tetragonal SnPbCs2Cl6 (P4/mmm, tetragonal)
functional: PBE
m_e*: 0.25 mₑ

orthorhombic SnMg2Se3 (Immm, orthorhombic), on the lattice of Mg2SnS3
functional: PBEsol
remark: doubtful: the gap is so narrow that the bands may be inverted
m_e*: 0.32 mₑ

monoclinic HfO2 (C2/m, monoclinic)
functional: GLLB-SC
m_e*: 2.37 mₑ

monoclinic SnK2Br6, -0.5% biaxial strain in the (001) plane
functional: r2SCAN
m_e*: 0.65 mₑ